Calculated properties

Formula & Space group & System & Theory & Remark & Result \\
\hline
RaIn2H6 & R3m & - & r2SCAN+SOC & - & electron effective mass m* 0.56 mₑ \\
lithium hydride & R3m, No. 160 & under biaxial strain of -4.5% in the (0001) plane, other dimensions fixed & TPSSh & - & calculated direct gap Eg,dir 4.379 eV; E_strained − E_unstrained 19.35 meV atom⁻¹; mean in-plane normal stress in the tension-positive convention -7.171 GPa \\
Cs2Rb4OTe2 & C2/m & - & r2SCAN+D3(BJ)-ATM & - & formation energy from the elements -1.2 eV/atom \\
Mg₂PbZnSe₄ & I4̄2m, No. 121 & - & mBEEF & - & mh* (harmonic average over directions) 0.808 mₑ \\
CoMn7 & Fm-3m & on the lattice of CoNi7 & DFT-HSE06 & doubtful & lowest optical phonon frequency at Γ (imaginary shown as negative) 134.6 cm^-1 \\
HfSi5C6 & R3 & +3% biaxial strain in the (0001) plane & BLYP & - & V/N 12 Å3/atom \\
2H-vanadium ditelluride & - & - & vdW-DF2 & without LO-TO splitting & top zone-centre optical mode 245 cm^-1 \\
barium hexafluorostannate & Fm3̄m, No. 225 & +0.8% equibiaxial strain in (001) & PET-MAD-S 1.6 (machine-learned potential) & - & V/N 24 Å3/atom \\